Crystal  Case  Method  Si-Cl distance at the transition state (a bond that the reaction forms) [Å]  Si-H distance at the transition state (a bond that the reaction forms) [Å]  Chlorine–hydrogen separation in the transition state for the bond that breaks [angstrom]  TS bond distance of the Si–Si bond cleaved in the reaction [angstrom]  Lower limit for the imaginary reaction-coordinate frequency of the activated complex [1/cm]
Br-terminated Si(111) (one Br per surface Si atom)  etch step (*Si)3SiBr + HCl(g) → (*Si)2SiBrCl + *SiH (HCl breaking the Si-Si back bond), cell area 1.15 nm²  r2SCAN+rVV10  2.93  1.69  1.91  2.65  418